The (010) surface of CuPdS2 [Pmna] was studied in DFT-r2SCAN, where its surface energy equals 0.63 J m-2.
Zn₃P₂S₈ (101) [No. 119] was studied in DFT-r2SCAN, where its surface energy equals 0.18 J m-2.
Within DFT-r2SCAN, the (100) surface of Rb8Na15AgSb8Se32 [I-4] is found to have a surface energy of 0.34 J m-2.
The (10-3) surface of SbAs3Te6 [P21/m] was studied in r²SCAN+rVV10, where its surface energy equals 0.21 J m-2.
Within DFT-r2SCAN, ZrHfN₂ (210) [No. 123] is found to have a surface energy of 2.11 J m-2.
Within DFT-r2SCAN, Ga₃PdCa₂ (201̄) [No. 8] is found to have a surface energy of 0.70 J m-2.
Within r²SCAN+D4, HfTeSe (0001) [No. 156] is found to have a surface energy of 0.12 J m-2.
Within r²SCAN+U+rVV10, spinel Ni₂GeO₄ (311) is found to have a surface energy of 2.09 J m-2.
Within DFT-r2SCAN, Fe₄Zr₃Si₄ (012) [No. 71] is found to have a surface energy of 2.15 J m-2.
The (111) surface of Ce2Y2O7 [Fd-3m] was studied in DFT-r2SCAN, where its surface energy equals 0.50 J m-2.
The (0001) surface of K3ScV2O8 [P-3m1] was studied in DFT-r2SCAN, where its surface energy equals 0.41 J m-2.
BiTbO₂Cl₂ (001) [No. 129] was studied in r²SCAN+rVV10, where its surface energy equals 0.22 J m-2.
GaSrSiH (011̄1) [No. 156] was studied in r²SCAN+rVV10 (remark: may be polar), where its surface energy equals 1.19 J m-2.
Within r²SCAN+rVV10, Al₈In₃CoSb₁₂ (011) [No. 1] is found to have a surface energy of 0.79 J m-2.
Within DFT-r2SCAN, Zn₂Pd₃Sr (101̄1) [No. 191] is found to have a surface energy of 1.27 J m-2.
Within DFT-r2SCAN, CoBe₁₅O₁₆ (021) [No. 8] is found to have a surface energy of 1.45 J m-2.
GaSc₃O₆ (112̄3) [No. 148] was studied in DFT-r2SCAN, where its surface energy equals 1.45 J m-2.
Within DFT-r2SCAN, PtFe₅ (201) [No. 65] is found to have a surface energy of 2.49 J m-2.
Within DFT-r2SCAN, the (110) surface of TaNi2Ru [Cmcm] is found to have a surface energy of 2.66 J m-2.
Within r²SCAN+rVV10, the (110) surface of C2SO4F4 [P21/c] is found to have a surface energy of 0.11 J m-2.
Within DFT-r2SCAN, the (111) surface of Sr2LuNbO6 [P21/c] is found to have a surface energy of 1.25 J m-2.
Na₂B₂Se₇ (010) [No. 15] was studied in DFT-r2SCAN, where its surface energy equals 0.14 J m-2.
Tl₂CN₂ (032̄) [No. 2] was studied in r²SCAN+rVV10, where its surface energy equals 0.25 J m-2.
GaCr₂C (101̄0) [No. 194] was studied in DFT-r2SCAN, where its surface energy equals 1.87 J m-2.
Within r²SCAN+rVV10, LuB₁₂ (111) [No. 225] is found to have a surface energy of 3.37 J m-2.
Ni₆MgSi₄ (101̄1) [No. 187] (spin polarisation off) was studied in DFT-r2SCAN, where its surface energy equals 1.60 J m-2.
Within DFT-r2SCAN, Hf₄SiN₃ (101̄1) [No. 194] is found to have a surface energy of 1.99 J m-2.
In₃YS₆ (101̄) [No. 11] was studied in r²SCAN+rVV10, where its surface energy equals 0.37 J m-2.
Within DFT-r2SCAN, Ir₃Ru₃Ce₂B₄ (101) [No. 10] is found to have a surface energy of 2.29 J m-2.
Within DFT-r2SCAN, the (10-11) surface of GdAl2Ge2 [P-3m1] is found to have a surface energy of 0.77 J m-2.
GaLaBaO₄ (010) [No. 19] was studied in DFT-r2SCAN, where its surface energy equals 1.08 J m-2.
Within r²SCAN+rVV10, the (103) surface of Ag2BeSnS4 [I-42m] is found to have a surface energy of 0.66 J m-2.